First-principles data

When a free-standing 0.75 nm thick (001) film of TiSi (space group Pnma) (12 atomic layers, both faces Si/Ti-terminated and cut 1.13 Å above the next Si/Ti layer) is calculated with RPBE on rescaled r2SCAN geometries (remark: this method missed its lab check on elements' work functions), the work function is 3.77 eV.
When a surface O atom (bonded to H and 2 Zr; 0.1 Å above the adsorbate-free surface's top heavy atom) beside reacted hexafluoroacetylacetone (enol) (split into C5HF6O2 (on Zr) and H (on O)) on ZrO₂(1̄11) (monoclinic, clean surface) (at a coverage of 0.75/nm²) is calculated with r2SCAN ΔSCF on r2SCAN+rVV10 geometries (remark: its lab check passed, but had no case like this; other products may be lower), the core-level O 1s binding energy (from the vacuum level of the adsorbate-free surface, calibrated to one measured line) is 536.68 eV, the core-level O 1s binding-energy shift (relative to the substrate's own line) is 1.53 eV, the initial-state part of the O 1s shift (relative to the substrate's own line) is 0.40 eV and the final-state (screening) part of the O 1s shift (relative to the substrate's own line) is 1.13 eV.
When the dissociation of adsorbed HCHO into adsorbed CH₂ and adsorbed O on the Si-terminated (021) surface of C49-TiSi₂ (indexed with a < c < b) is calculated with RPBE//rev-vdW-DF2 (remark: the surface itself rearranges), the activation barrier from the adsorbed reactant is 0.67 eV.
When cleavage of oxygen from surface-bound WO₂Cl₂, with WOCl₂ and O both staying adsorbed, on tetragonal WSi₂(112) terminated by silicon is calculated with r2SCAN+rVV10//rev-vdW-DF2 (remark: the same calculation in rev-vdW-DF2 missed its lab check; an earlier saddle may be higher; it probably has a faster way to split), the activation barrier from the adsorbed reactant is 1.17 eV and the energy of the transition state relative to the gas-phase reactant is -2.16 eV.
We ran PBEsol on a perovskite cell of 8 SrTiO₃ units with 3 of its titanium atoms replaced by tin (single SQS cell clamped at its stress-free shape and volume, P1 space group, pseudocubic setting with a ≤ b ≤ c, one domain, T = 0 K) (remark: the same calculation in r2SCAN+rVV10 missed its lab check; a very soft mode makes the permittivity uncertain along one axis; functionals disagree over twofold along one direction; functionals disagree on how polar it is; the cell is polar, so this may be a frozen ferroelectric's response; omits the quantum motion that keeps real SrTiO3 non-polar) and found that its mean static permittivity is 74.0, its static permittivity along a is 84.0, its static permittivity along b is 91.6 and its static permittivity along c is 46.4.
When RuCl₂(CO)₂* on I-precovered Ru(0001), 4.9 I nm⁻² (1.02 nm² surface supercell) is calculated with rev-vdW-DF2 (remark: this method missed its lab check on clean surfaces), the formation energy (against Ru(s), CH4(g), H2O(g), HCl(g) and H2(g)) is 2.01 eV.
We ran r2SCAN+rVV10 on amorphous HfO₂ with 0.8 HBr nm⁻² adsorbed on the clean surface (surface unit cell of 1.20 nm²) (remark: from a provisional projection; one patch of a glass that a learned potential made) and found that its mean Br-Hf ICOHP (added Br bonded to 1 Hf) is -4.78 eV and its mean Br-Hf bond order ICOBI (added Br bonded to 1 Hf) is 0.89.
We ran rev-vdW-DF2//r2SCAN+rVV10 on the reaction Hf(NMe2)4 → C8H23HfN4* + H* (by C-H scission, on the surface's metal atoms; Hf(NMe2)4 = tetrakis(dimethylamido)hafnium) on Mo(110), with half a layer of O in threefold hollows (2×1) (1.12 nm² cell) (remark: not checked against measurements; other bonds change too) and found that its reaction energy (from the separated reactants to the adsorbed products, with the surface annealed) is -2.42 eV.
We ran r2SCAN+rVV10//rev-vdW-DF2 on H* on Rh(211) with 15.0 pre-adsorbed H* per nm² (1.07 nm² surface supercell) (remark: the same calculation in rev-vdW-DF2 missed its lab check on clean surfaces; the slab's lower magnetic state isn't used) and found that its formation energy (against H2(g)) is -0.49 eV and its change in adsorption energy from the clean surface (positive if weaker) is 0.19 eV.
When an In atom (bonded to 5 O; to 6 O without the defect; 2.29 Å from the defect) at an O vacancy (charge 0; the missing O was bonded to 1 In and 3 Zn; nearest metals Zn at 1.5 Å, Zn at 1.7 Å, Zn at 1.8 Å, In at 2.3 Å and Zn at 3.3 Å) in amorphous multicomponent oxide with In, Ga and Zn cations in a mole ratio of 1:1:4 is calculated with r2SCAN (remark: such values missed their lab check, which had only other elements; a learned potential made the glass), the quadrupole coupling C_Q of ¹¹⁵In is -391 MHz and the field-gradient asymmetry η is 0.43.
We ran RPA@r2SCAN on r2SCAN+rVV10 geometries on the 180° domain wall on the (101̄0) plane in wurtzite MgTe (IDB* running along the zigzag direction) (remark: not checked against measurements; in a short cell, with convergence untested) and found that its wall energy is 74 mJ/m² and its barrier for the whole wall to move one step is 168.0 mJ/m².
When gas-phase abstraction from ZrF₄ by SiH₃ to form ZrF₃ and SiH₃F is calculated with ωB97X-D3(BJ), the activation entropy at 298 K and 1 bar (from separated reactants, doublet path) is -127.7 J/(mol K) and the zero-point contribution to the activation enthalpy (from separated reactants, doublet path) is 7.7 kJ/mol.
When an isolated 2.28 nm thick (001) slab of TaP (space group I4₁md) (thickness: 16 atomic layers, surfaces: nonequivalent, top termination: Ta, temperature: 300 K, current direction: less conductive in-plane <100>) is calculated with r2SCAN (remark: not checked against measurements; magnetic here, unlike the bulk, perhaps spuriously; functionals differ widely on its moments), the ballistic conductance per width is 7.21 G₀/nm, the ballistic conductance per cross-sectional area is 0.245 ×10¹⁵ S/m², the ratio to the bulk's ballistic conductance per area is 4.80, the ratio to the bulk's conductivity (at the same constant relaxation time) is 3.33 and the share of the ballistic conductance in the majority spin channel is 51 %.
When an O₂ molecule at an interstitial site in amorphous InGaZnO with an In:Ga:Zn ratio of 3:2:1 (cavity-adjacent position occupied in the 0 charge state by spin-triplet O₂, both O atoms uncoordinated by metal) is calculated with HSE06 (remark: a learned potential made the glass; not checked against measurements, and a related check on crystals missed; one site in one model), the effective correlation energy U is 0.66 eV.
When a substitutional Os atom in cubic diamond (C) (total magnetic moment 1 μB for q = +1 and 0 μB for q = 0) is calculated with HSE06 (remark: such barriers missed their lab check, and real ones can be far lower), the Marcus capture barrier (hole capture at charge 0) is 0.71 eV.
We ran r2SCAN on a Ga atom (bonded to 5 O at 1.85 to 2.12 Å) in glassy InGaZnO₄ (quenched structure 3, no defects) (remark: such values missed their lab check; a learned potential made the glass) and found that its quadrupole coupling C_Q of ⁷¹Ga is 16.5 MHz and its field-gradient asymmetry η is 0.44.
When N2H4 adsorbed on Ir(211) is calculated with rev-vdW-DF2, the shortest bond from adsorbate N to surface Ir is 2.15 Å, the longest N-H bond length within the adsorbate is 1.04 Å and the N-N bond length within the adsorbate is 1.47 Å.
We ran DD-RSH-CAM on an As-for-O substitution in B4 ZnO (remark: this method missed its lab check on levels) and found that its emission width at 300 K (hole capture at charge -1) is 0.51 eV.
We ran HSE06 on V_O defect in amorphous In-Zn oxide, In/Zn = 5/1 (S4 (174-atom structural model)) (remark: a learned potential made the glass; not checked against measurements; corrected for the glass's own relaxation) and found that its long-range migration barrier from the deepest site (charge +2) is 1.31 eV.
We ran r2SCAN-D4//ωB97X-D3(BJ) on the gas-phase ion-pair formation e⁻ + RuCp(SiH3)(CO) → RuCp(SiH3)⁻ + CO⁺ + e⁻ (remark: not checked against measurements; a ground state's spin is unsure) and found that its thermochemical threshold energy at 0 K is 15.86 eV.
When a C atom (in C5MoO5; bonded to O and Mo; one of 3 alike) of the adsorbed product of the step Mo(CO)6 → Mo(CO)5* + CO* on clean W(110) (at a coverage of 0.88/nm²) is calculated with r2SCAN ΔSCF on r2SCAN+rVV10 geometries (remark: its lab check passed, but had no case like this; the product may have lower forms), the core-level C 1s binding energy (from the Fermi level, calibrated to one measured line) is 285.85 eV.
When P substituting for Ni at the Σ5 (210)[001] symmetric tilt grain boundary in CsCl-type NiAl (one solute atom per 0.73 nm²) is calculated with RPBE (remark: not checked against measurements), the Rice-Wang change in the work of separation per solute atom (negative if embrittling) (solute left where the cleavage finds it) is -1.22 eV.
When a Ta atom (in C10H29N4Ta; bonded to 4 N, and to O of the surface) of reacted Ta(NtBu)(NMe2)3 (turned into C10H29N4Ta (with H2 from the slab, on O)) on OH-terminated α-cristobalite SiO₂(101) bearing 4.9 single Si–OH groups per square nanometer (at a coverage of 0.61/nm²) is calculated with HSE06 ΔSCF on r2SCAN+rVV10 geometries (remark: its lab check passed, but had no case like this; its calibration, in a metal, may not carry over; other products may be lower; less sure for a transition metal in a compound), the core-level Ta 4f7/2 binding energy (from the vacuum level of the adsorbate-free surface, calibrated to one measured line) is 30.43 eV.
We ran HSE06 on an As-for-Si substitution in beta-Si₃N₄ (charge 0, spin 1/2, about Cs symmetry, nucleus: N with 3 Si at 1.72 to 1.74 Å, 4.52 Å from the atom with the most spin, mean of 2 alike) (remark: this charge is never the stable one) and found that its isotropic ¹⁴N hyperfine coupling a is 6.58 MHz, its axial ¹⁴N hyperfine coupling b (A∥ = a + 2b) is 0.53 MHz, its quadrupole coupling eQVzz/h of ¹⁴N is -2.15 MHz, its field-gradient asymmetry η is 0.24, its net spin on the atom (in its Voronoi cell) is 0.012 electrons and its net s spin on the atom (in its PAW sphere) is 0.002 electrons.